First-principles data

r²SCAN gives ordered CdS₀.₆Se₀.₄ [R3̄m, No. 166] a formation enthalpy of -0.70 eV per atom. DFT-LDA gives PtLiAgSb [F4̄3m, No. 216] (remark: doubtful: it includes the strain energy of another functional's geometry) a formation enthalpy of -0.35 eV per atom. r²SCAN+rVV10 gives CaRhAg [Imma, No. 74] a formation enthalpy of -0.29 eV per atom. PET-OMAD-S+D3(BJ) (machine-learned potential) gives GaAl₂P₂Sb [Imm2, No. 44] a formation enthalpy of -0.29 eV per atom. r²SCAN+rVV10 gives YAlO₃ [Pmc2₁, No. 26] a formation enthalpy of -3.64 eV per atom. In the lab, YAlO3 (perovskite, Pnma) shows a formation enthalpy of -1813.4 kJ/mol (298 K). r²SCAN gives AgPt7Ge2 [Cm] a formation enthalpy of -0.21 eV per atom. PET-OMAD-S (machine-learned potential) predicts that KScSe2 [P-3m1] has a formation enthalpy of -1.61 eV per atom. DFT-LDA predicts that GeVTe₃ [R3̄, No. 148] (remark: doubtful: it includes the strain energy of another functional's geometry) has a formation enthalpy of -0.12 eV per atom.